bare TiN(100) versus methylated amorphous SiO2 (a model of SiOCH), with 2.8 Si-CH3 and 1.4 OH per nm², initial uptake of bis(ethylcyclopentadienyl)ruthenium after the inhibitor trimethoxy(phenyl)silane (100 Pa; a layer with a one-molecule gap in each cell wherever it stays), precursor partial pressure 10 Pa / transition-state theory on r2SCAN+rVV10 (no better than guessing on published processes) (remark: this method missed its lab check on sticking probabilities; first steps on ideal surfaces, not a film's selectivity; one patch of a glass that a learned potential made; the slab may have a lower form; this approach missed its lab check on selectivity; uptake on SiOCH may be too high; uptake on TiN(100) is rough) / log10 of the uptake rate on TiN(100) over that on SiOCH at 250 °C: 16.2